* pristine surface of amorphous InGaZnO$_4$, Cl atom (bonded to Hf, and to Zn of the surface) of intact adsorbed HfCl4, θ = 0.86 nm⁻²: r²SCAN+rVV10 (remark: one small patch, and a learned potential made the glass) interatomic distance between bonded Cl and Hf atoms 2.54 Å, Cl–Zn(surf) bond length 2.30 Å, height relative to the topmost heavy atom of the surface before adsorption 0.6 Å
* hydroxylated α-cristobalite SiO$_2$(101) (single silanols, 4.9 OH/nm²), Cl atom (in Cl3H2HfO2Y; bonded to Hf; accepting an H bond from O; one of 3 alike) of the adsorbed product of the step Y-O-H* + HfCl4 → Y-O-HfCl3* + HCl (earlier: YCp3 binds at O-H and loses Cp as CpH, then H2O replaces the grafted group's Cp with OH, releasing CpH (twice)), θ = 0.61 nm⁻²: r²SCAN+rVV10 (remark: one OH had gained or lost an atom beforehand, which the equation doesn't show; the product may have lower forms) interatomic distance between bonded Cl and Hf atoms 2.36 Å, length of the hydrogen bond accepted from oxygen, measured between H and the acceptor 2.36 Å, height relative to the topmost heavy atom of the surface before adsorption 2.7 Å
* p(2×1)-O/Mo(110) (0.5 ML, threefold hollow), Cl atom (in Cl3Hf; bonded to Hf, and to Mo of the surface) of the adsorbed product of the step HfCl4 → HfCl3* + Cl*, θ = 0.89 nm⁻²: r²SCAN+rVV10 (remark: the product may have lower forms) interatomic distance between bonded Cl and Hf atoms 2.45 Å, Cl–Mo(surf) bond length 2.59 Å, height relative to the topmost heavy atom of the surface before adsorption 1.4 Å
* clean ($\bar{1}$11)-oriented monoclinic ZrO$_2$ surface, Cl atom (in Cl2Hf; bonded to Hf, and to Zr of the surface) of the adsorbed product of the step HfCl3* → HfCl2* + Cl* (earlier: HfCl4 dissociates at its bond to Cl), θ = 0.75 nm⁻²: r²SCAN+rVV10 (remark: the product may have lower forms) interatomic distance between bonded Cl and Hf atoms 2.53 Å, Cl–Zr(surf) bond length 2.80 Å, height relative to the topmost heavy atom of the surface before adsorption 1.4 Å
* bare Si(100), with buckled dimers (p(2×2)), Cl atom (in Cl2Hf; bonded to Hf; one of 2 alike) of reacted HfCl4 (split into Cl2Hf (on Si) and 2 × Cl (on Si)), coverage 0.85 per nm²: r²SCAN+rVV10 (remark: other products may be lower) interatomic distance between bonded Cl and Hf atoms 2.29 Å, height relative to the topmost heavy atom of the surface before adsorption 3.3 Å
* bare Co(0001) slab, Cl atom (bonded to Hf, and to 2 Co of the surface; one of 2 alike) of intact adsorbed HfCl4, θ = 1.19 nm⁻²: r²SCAN+rVV10 interatomic distance between bonded Cl and Hf atoms 2.50 Å, closest Cl–Co contact distance to the surface 2.57 Å, maximum Cl–Co bond distance to the substrate 2.58 Å, height relative to the topmost heavy atom of the surface before adsorption 2.3 Å
* hydroxylated bixbyite Y2O3(111), with 3.1 bridging OH per nm², Cl atom (in Cl3Hf; bonded to Hf, and to Y of the surface) of the adsorbed product of the step O-H* + HfCl4 → O-HfCl3* + HCl, coverage 0.52 per nm²: r²SCAN+rVV10 (remark: the product may have lower forms) interatomic distance between bonded Cl and Hf atoms 2.55 Å, Cl–Y(surf) bond length 2.96 Å, height relative to the topmost heavy atom of the surface before adsorption 1.0 Å
* hydroxylated hexagonal La2O3(0001), with 10.0 OH per nm², Cl atom (in Cl3Hf; bonded to Hf, and to La of the surface; accepting 2 H bonds from O; one of 2 alike) of the adsorbed product of the step O-H* + HfCl4 → O-HfCl3* + HCl, coverage 0.83 per nm²: r²SCAN+rVV10 (remark: one of several forms of this termination; the surface is metastable, as it has a lower form; the product may have lower forms) interatomic distance between bonded Cl and Hf atoms 2.50 Å, Cl–La(surf) bond length 3.45 Å, d$_{min}$(H···A) for H-bonds accepted from O 2.49 Å, height relative to the topmost heavy atom of the surface before adsorption 1.6 Å
* bare β-Ga2O3(010), Cl atom (in Cl3Hf; bonded to Hf) of the adsorbed product of the step HfCl4 → HfCl3* + Cl*, coverage 0.73 per nm²: r²SCAN+rVV10 (remark: the surface is metastable, as it has a lower form; the product may have lower forms) interatomic distance between bonded Cl and Hf atoms 2.31 Å, height relative to the topmost heavy atom of the surface before adsorption 3.5 Å
* amorphous HfO$_2$ bearing 6.7 OH groups per square nanometer, Cl atom (bonded to Hf of the surface) of reacted Si(nPr)Cl3 (split into C3H7Cl2Si (on O) and Cl (on Hf)), θ = 0.84 nm⁻²: r²SCAN+rVV10 (remark: one small patch, and a learned potential made the glass; other products may be lower) Cl–Hf(surf) bond length 2.52 Å, height relative to the topmost heavy atom of the surface before adsorption 0.8 Å
* bare CoSi2(111), ending in a Si-Co-Si trilayer, Cl atom (in Cl3Hf; bonded to Hf) of reacted HfCl4 (split into Cl3Hf (on Co and Si) and Cl (on Co and Si)), coverage 0.91 per nm²: r²SCAN+rVV10 (remark: other products may be lower) interatomic distance between bonded Cl and Hf atoms 2.33 Å, height relative to the topmost heavy atom of the surface before adsorption 3.5 Å
* bare AlN (10$\bar{1}$0) substrate, Cl atom (bonded to Hf, and to Al of the surface; one of 4 alike) of intact adsorbed HfCl4, θ = 1.08 nm⁻²: r²SCAN+rVV10 interatomic distance between bonded Cl and Hf atoms 2.60 Å, Cl–Al(surf) bond length 2.36 Å, height relative to the topmost heavy atom of the surface before adsorption 2.1 Å